DFT results

Recoil-free γ-ray resonance absorption by iridium-193 in orthorhombic Sc₅Ir₆Zn (space group Immm) was studied in DFT (r2SCAN), where its mean IS (vs. metallic Ir) equals 0.71 mm/s. monoclinic Bi₂CuSbO₆ (space group P2₁/c) was studied in r²SCAN shifted to the HSE06 gap, where its direct-transition absorption onset at α = 1 × 10⁴ cm⁻¹ equals 2.99 eV, its theoretical absorption edge offset above Eg equals 0.11 eV, its direct-transition absorption onset at α = 10 × 10⁴ cm⁻¹ equals 3.26 eV, its absorption coefficient at 589 nm from direct transitions equals 0.00 per μm and its maximum theoretical PV efficiency for a 0.5-micrometer-thick absorber (direct absorption only) equals 4.5 %. Within DFT (r2SCAN), tetragonal Sc₄Co₃Zn (space group P4/mmm) is found to have an elastic modulus c11 of 165 GPa, an elastic modulus c12 of 42.9 GPa, an elastic modulus c13 of 53.9 GPa, an elastic modulus c33 of 147 GPa, an elastic modulus c44 of 60.9 GPa and an elastic modulus c66 of 55.3 GPa. Within DFT (r2SCAN), orthorhombic nickel digermanide (NiGe₂) (space group Pnnm) is found to have a ΔEf of -0.07 eV atom⁻¹. tetragonal Zr₂RhGa₂ (space group P4/mbm) was studied in DFT (r2SCAN), where its electric field gradient Vzz at Ga equals 2.49 ×10²¹ V/m², its ηQ(Ga) equals 0.43, its magnitude of the Ga quadrupole coupling constant equals 10.3 MHz and its max. NQR freq. (Ga) equals 5.30 MHz. Within DFT (r2SCAN), hexagonal Mg₆AuIn₂ (space group P-62m) is found to have an Au-5d N(EF) per eV per Au atom of 0.030, an In-5s N(EF) per eV per In atom of 0.044 and an In-5p N(EF) per eV per In atom of 0.76. Within DFT (r2SCAN), monoclinic La₃Ir₂Cu₄ (space group C2/m) is found to have an elastic shear modulus of 21.7 GPa, a modulus of elasticity of 60.3 GPa, a transverse contraction ratio of 0.39, a crystal density of 9.32 g/cc, a hydrostatic bulk modulus of 85.5 GPa and a universal anisotropy index (5G_V/GR + KV/KR − 6) of 0.62. Within DFT (r2SCAN), cubic La₅Rh₃Al₂ (space group I2₁3) is found to have a DOS at EF of 0.98 per eV per atom.